Computed values

When LiCaCO3F in P-6m2 is calculated with HSE06, the calculated band gap is 5.63 eV.

When SiH in R3̄m is calculated with PBE0, the calculated band gap is 3.57 eV.

When HfCrC in P3m1 is calculated with AM05, the calculated band gap is 0.00 eV.

When Ta₂O₅ in Cmmm is calculated with DSH, the calculated band gap is 4.65 eV. Experimentally, Ta2O5 (phase not stated) has a band gap of 3.85 eV (crystalline).

We ran LAK on NbTi₃CN₃ in Pmm2 (lattice parameters set to Ti₃VCN₃ values) and found that its calculated band gap is 0.00 eV.

When BeB2C2 in Pnnm is calculated with HSE06, the calculated band gap is 2.21 eV.

We ran HISS+SOC on NbTa₂N₃ in P6̄2c and found that its calculated band gap is 0.00 eV.

We ran evGW0@PBEsol on Ta₂K₃AsO₉ in P3̄m1 and found that its calculated band gap is 4.60 eV.

We ran WC on BiZrY in I4/mmm and found that its calculated band gap is 0.00 eV.

We ran MS-PBEl on GaKSe₂ in I4/mcm (lattice parameters set to KGaPo₂ values) and found that its calculated band gap is 1.85 eV.

We ran PBEsol on RbCsO₂Cl in Cm and found that its calculated band gap is 0.00 eV.

When TiCoMo in Imma is calculated with HSE06, the calculated band gap is 0.00 eV.